{"formula": "reconstructed fluorinated monoclinic ZrO2(-111) surface bearing F, after replacement of 2.3 O atoms per nm² with 2 F each", "case": "cell area 1.33 nm²", "xc": "r2SCAN+rVV10", "remark": "a rebuilt layer, which a real surface needn't reach; from a provisional projection", "average ICOHP of intact back bonds to F and O before modification, for surface Zr that bonds to 1 added F [eV]": -3.73, "average ICOHP per intact back bond to F or O on the modified surface, for surface Zr coordinated by 1 added F [eV]": -3.76}
{"formula": "fluorinated monoclinic HfO2(001), with 7.6 bridging F per nm², after adsorbing 1.9 HF per nm²", "case": "1.05 nm² cell", "xc": "r2SCAN+rVV10", "remark": "from a provisional projection; the starting surface has a lower form", "average ICOHP of intact back bonds to F and O before modification, for surface Hf that bonds to 1 added F [eV]": -5.07, "average ICOHP per intact back bond to F or O on the modified surface, for surface Hf coordinated by 1 added F [eV]": -4.19}
{"formula": "surface-fluorinated α-Al2O3(0001) having 15.3 bridge-bonded F/nm² and then taking up 2.9 HF/nm²", "case": "cell area 1.37 nm²", "xc": "r2SCAN+rVV10", "remark": "a rebuilt layer, which a real surface needn't reach; from a provisional projection", "average ICOHP of intact back bonds to F and O before modification, for surface Al that bonds to 1 added F [eV]": -4.71, "average ICOHP per intact back bond to F or O on the modified surface, for surface Al coordinated by 1 added F [eV]": -5.04}
{"formula": "a rearranged form of fluorinated wurtzite ZnO(10-10), with F, after adsorbing 3.0 HF per nm²", "case": "1.34 nm² cell", "xc": "r2SCAN+rVV10", "remark": "a rebuilt layer, which a real surface needn't reach; from a provisional projection", "average ICOHP of intact back bonds to F and O before modification, for surface Zn that bonds to 1 added F [eV]": -1.84, "average ICOHP per intact back bond to F or O on the modified surface, for surface Zn coordinated by 1 added F [eV]": -1.80}